DFT results

With DFT-HSE06, we obtain for Rh_In in InAl3As4 (indium aluminum arsenide) in P-43m (alloy with an ordered atomic arrangement) a shortest Rh–As separation, defect charge +2 of 2.38 Å, a Rh displacement from the ideal lattice site, charge state +2 of 0.03 Å, a shortest Rh–As separation, defect charge +1 of 2.40 Å, a Rh displacement from the ideal lattice site, charge state +1 of 0.08 Å, a shortest Rh–As separation, defect charge 0 of 2.43 Å and a Rh displacement from the ideal lattice site, charge state 0 of 0.01 Å.